DFT results

Formula, Space group, Theory, Result, experiment
RbCrCl₃, Cmcm, DFT-HSE06, net spin moment 0.00 μ_B/atom, -
Au3In5Sb, Imm2, DFT-r2SCAN, ΔHf -0.25 eV atom⁻¹, -
NaBaVO₄, P3m1, "a learned potential, harmonic, on a structure that the potential relaxed and DFT didn't", "minimum optical mode frequency at Γ from a machine-learning force field (MLFF, imaginary modes negative) -118 cm-1; maximum phonon frequency at Γ from a machine-learned interatomic potential (no NAC) 906 cm-1; lowest cell-doubling zone-boundary phonon frequency (MLIP, imaginary modes shown as negative) -118 cm-1; imaginary soft-mode frequency from an ML potential (most negative value, 0 if none) -118 cm-1; highest phonon frequency from a machine-learned interatomic potential 974 cm-1", -
HgB2S4, Ama2, r²SCAN+rVV10, theoretical density 4.97 g/cc; energy relative to competing phases 108 meV/atom; cohesive energy 3.97 eV atom⁻¹, -
Ba3(AsO4)2, R-3m, DFT-r2SCAN, theoretical density 5.57 g/cc; energy relative to competing phases -171 meV/atom; cohesive energy 5.18 eV atom⁻¹, density 5.6 g/cm³ (trigonal)
HfAuGa, P-6m2, DFT-PBE, elastic shear modulus 50 GPa; elastic modulus 133 GPa, -
Li7Mn2Sn4O14, C2, r²SCAN+U, ΔHf -2.06 eV atom⁻¹, -
KAuI₃, C2/m, DFT-PBE, ΔHf -0.67 eV atom⁻¹, -
FeTi2VO7, P21/c, r²SCAN+U, largest site-resolved magnetic moment 3.83 Bohr magnetons; net magnetization 0.00 T; energetic preference for ferromagnetism over the lowest-lying alternative ordering -57 meV per magnetic atom, -
Ni₃BH₂, Cmcm, DFT-r2SCAN, volume per atom 6.9 Å³/atom, -
orthorhombic CaCl₂, Pnnm, r²SCAN+rVV10, net spin moment 0.00 μ_B/atom, -
AgF, F-43m, DFT-r2SCAN, theoretical density 5.50 g/cc; cohesive energy 2.88 eV atom⁻¹, "AgF (Fm-3m): cohesive energy 571 kJ/mol (heats of formation); AgF (rock salt (B1), Fm-3m): density 7.076 g/cm³"